DFT results

- Au2KNa (P4/mmm, #123), (110) facet, 10.7 Å slab: DFT-PBE work function φ 2.8 eV
- ReSTe (F-43m), (001) surface, 5.0 Å film: DFT (LDA) work function φ 4.9 eV
- hafnium ditelluride (P-3m1, #164), sheet, 3-layer-thick film: DFT (LDA) work function φ 5.0 eV
- MoReS4 (C2/m, #12), sheet, 2-layer-thick film: PBE+D3(BJ) work function φ 4.4 eV
- Ge2HfSi4Ta2, (001) film, about 13 Å thick, orientation given in the ordered crystal's axes, with gallium in place of the outermost silicon: DFT-PBEsol work function φ 4.2 eV
- MoTi, (001) film, ~10 Å thick ({211} of the parent cubic lattice), outermost Ti replaced by Nb: DFT-PBE work function φ 3.7 eV
- AuCu3Sn4 (P-3m1), (10-10) surface, 10.8 Å film: DFT-r2SCAN work function φ 4.5 eV
- β-tin nitride, (0001) facet, 8.7 Å slab: PBE+D3 work function φ 5.7 eV
- Ti2AgCu (P4mm), (110) surface, 6.7 Å film: DFT-PBEsol work function φ 4.4 eV
- RuWO5 (Amm2), (010) surface, 7.8 Å film: DFT-PBEsol work function φ 5.3 eV
- PdSi2Ti (P21/m, #11), (010) facet, 5.3 Å slab: PW91 work function φ 4.2 eV
- HfS2Se2Ti (P2/m, #10), sheet, 2-layer-thick film: DFT-PBEsol work function φ 5.5 eV
- Fe4Ni, (100) film, parent-cubic {211} orientation, with a thickness of about 12 Å: DFT-PBEsol work function φ 4.2 eV
- AgAlCu (P3m1, #156), (11-20) facet, 5.6 Å slab: DFT-PBEsol work function φ 4.2 eV
- beta-molybdenum disilicide, (0001) facet, 6.6 Å slab: PW91 work function φ 4.2 eV; vs experiment: MoSi2 (I4/mmm): work function = 4.5 eV (approximate mid-value of reported values)
- Pt3Zn, (111) film, about 9 Å thick, with Ga for the outermost Zn: DFT-PBE work function φ 5.1 eV
- WC-type niobium nitride, (11-20) facet, 4.4 Å slab: DFT-PBEsol work function φ 3.9 eV; vs experiment: NbN (phase not stated): work function = 3.92 eV
- PtTe (P63/mmc, #194), (10-10) facet, 14.6 Å slab: DFT-r2SCAN work function φ 4.8 eV
- CoV2Se4 (C2/m), (010) surface, 8.3 Å film: DFT-r2SCAN work function φ 4.9 eV
- NiPdSi2 (Pmm2, #25), (110) facet, 9.1 Å slab: DFT-PBEsol work function φ 4.8 eV
- TaN, (11-20) film, about 7 Å thick: DFT (LDA) work function φ 4.7 eV
- hexagonal Ag2O (P-3m1), (11-20) surface, 4.6 Å film: DFT-r2SCAN work function φ 5.2 eV
- AgCuIn4 (I422, #97), (100) facet, 10.2 Å slab: DFT-r2SCAN work function φ 4.0 eV
- cobalt monoboride (Pnma, #62), (100) facet, 5.1 Å slab: DFT-PBEsol work function φ 4.4 eV